First-principles data

[r²SCAN] Pr4C2Cl5 in Immm: field gradient Vzz (C) = -2.30 ×10²¹ V/m², field gradient's asymmetry (C) = 0.25